Within HSE06, an interstitial B atom in Ge₄Se₃S (P-1) (ordered compound, μi set to the pure elements) (remark: a lower state may be missing; not checked against measurements) is found to have a defect formation energy at mid-gap of 2.02 eV, a thermodynamically stable charge state at EF = E_VBM + Eg/2 of 1 e, a formation energy at the VBM for charge state +3 of 0.59 eV, a formation energy at the VBM for charge state +1 of 1.28 eV, a formation energy at the VBM for charge state -2 of 4.09 eV and a formation energy at the VBM for charge state -3 of 5.14 eV.